Calculated properties

| Crystal | Space group | System | Functional | Remark | Result |
|---|---|---|---|---|---|
| SiO2(101) (α-cristobalite, 4.9 single silanols/nm²) | - | band of the wag of CH2 bonded to C and N (one mode per cell) at the reacting site before the step O-Hf(NEtMe)(OH)2* + H2O → O-Hf(OH)3* + HNEtMe (earlier: Hf(NEtMe)4 binds at O-H and loses NEtMe as HNEtMe, then H2O replaces the grafted group's NEtMe with OH, releasing HNEtMe (twice)), 1.6 nm² supercell | rev-vdW-DF2 | not checked against measurements | infrared intensity (per cell, field normal to the surface) 4.4 km/mol |
| monoclinic hafnia | - | Y_Hf-H_i pair, total magnetization (μB): 1 for q = +1, 0 for q = 0 | DD-r2SCAN | the host also self-traps holes; from an extrapolated curve; such barriers missed their lab check, and real ones can be far lower | classical capture barrier from the configuration-coordinate curves (hole capture at charge 0) 0.05 eV; Marcus capture barrier (hole capture at charge 0) 0.06 eV |
| reaction Ru(CH2CHCHCH2)(PhEt)* + O* → Ru(CH2CHCHCH2)* + cyclo[C(CH2CH3)(O)CHCHCHCHCH]* on Ru(0001) precovered with 5.0 O per nm² | - | 1.59 nm² cell, PhEt: ethylbenzene | harmonic transition-state theory on RPBE//rev-vdW-DF2 | a pose with a barely broken bond is lower; an adsorbed state may be short-lived; the barrier may be far too high, as the path may not begin at the reactant's lowest pose; the barrier may be too low, as DFT didn't follow the whole path; DFT didn't follow the whole path; may be too fast, as any rise to the separated fragments isn't counted | log10 of the forward rate constant in s⁻¹ (200 °C, per site at unit coverages) 2.7; log10 of the forward rate constant in s⁻¹ (300 °C, per site at unit coverages) 4.5; log10 of the forward rate constant in s⁻¹ (400 °C, per site at unit coverages) 5.8 |
| RhSi | Pnma | dissolved Ag, rich limits set by the pure elements or spontaneous vacancies, ignoring other compounds | optB86b-vdW on r2SCAN geometries | the same calculation in r2SCAN missed its lab check | equilibrium activation energy of diffusion by Si vacancies, from its most stable site (Rh-rich) 1.89 eV; equilibrium activation energy of diffusion by Si vacancies, from its most stable site (Si-rich) 6.17 eV |
| CH3CH2I* → CH2CH2I* + H* step on Mo(110) with a PhCH3 precoverage of 1.1 nm⁻² | - | 1.75 nm² surface supercell | harmonic transition-state theory on r2SCAN+rVV10//rev-vdW-DF2 | the same calculation in rev-vdW-DF2 missed its lab check on clean surfaces' barriers; the path may rise further; only an estimate, as no saddle converged; further bonds break past the saddle | log10 of the forward rate constant in s⁻¹ (200 °C) 11.5; log10 of the forward rate constant in s⁻¹ (300 °C) 11.6; log10 of the forward rate constant in s⁻¹ (400 °C) 11.7 |
| amorphous SiO2 on amorphous InGaZnO4 (model 2) | - | O atom (bonded to 1 H at 0.97 Å, 1 Ga at 1.98 Å, 1 Zn at 2.22 Å and 1 In at 2.24 Å; bonded to the added H; 3.1 Å into the amorphous InGaZnO4 from the interface) at Mg on Ga's site with added H (charge 0; 3.3 Å into the amorphous InGaZnO4 from the interface) in a stack | r2SCAN ΔSCF on HSE06 geometries | atoms' shifts narrowly missed their lab check; one small model of the interface | core-level O 1s binding-energy shift (relative to the same atom without the defect) 2.08 eV |
| H-terminated Si0.5Ge0.5(100)-(2×1) with one H per dimer atom | - | etch step (*GeH)(*Si)2SiH + Cl2(g) → (*Si)2SiHCl + *GeHCl (Cl2 breaking the Si-Ge dimer bond), Si site with initial bond lengths Si–H 1.49 Å, Si–Si 2.35 and 2.36 Å, Si–Ge 2.46 Å, cleavage of the 2.46 Å bond, 1.22 nm² surface cell | r2SCAN+rVV10 | one random arrangement of the alloy | zero-point correction to the activation barrier (from the adsorbed state) 0.00 eV; zero-point correction to the transition-state energy (relative to the separated reactants) 0.00 eV; zero-point correction to the adsorption energy before reaction 0 eV |
| gallium arsenide | - | B_Ga-Vac_Ga pair, charge state -2, total spin 1/2, point group approx. Cs | DD-PBE0 on HSE06 geometries | - | net spin on all the As atoms 0.85 electrons; net spin on all the B atoms 0.01 electrons; net spin on all the Ga atoms 0.13 electrons |
| carbon | #227 | Sn_C-H_i pair, charge +1, nearly C3v symmetry, local vibrational mode: the highest of 2, mainly a stretch of C-H | r²SCAN | - | isotope shift of the harmonic wavenumber (D in place of the defect's H) -886.5 cm-1; harmonic H/D wavenumber ratio (D in place of the defect's H) 1.364; isotope shift of the harmonic wavenumber (¹³C in place of ¹²C at a C 1.03 Å from the defect's H) -8.5 cm-1 |
| initially clean MgO(100) with 11.4 adsorbed HCl molecules per nm² | - | reaction HCl(g) → HCl(surface, split or whole), surface unit cell of 1.41 nm² | RPBE//r2SCAN+rVV10 | not checked against measurements; a rebuilt layer, which a real surface needn't reach | mean reaction energy (from 8.5 per nm² up to this coverage) -0.21 eV |
| InAlP2 (P-4m2) with Be on 6.25% of the Al sites (6.8×10²⁰ cm⁻³) | - | ordered alloy, periodic array of neutral dopants, at the undoped r2SCAN lattice | r²SCAN | not checked against measurements | change from spin-orbit coupling in the Fermi level's depth in the band (undoped host with as many holes in rigid bands) 0.025 eV |
| MoH2Cp2 adsorbed on Si-terminated tetragonal MoSi2(112) precovered with 3.6 N(CH3)2 per nm² | - | 1.65 nm² surface supercell | rev-vdW-DF2 | this method missed its lab check on clean surfaces | adsorption energy (negative if bound) -0.48 eV |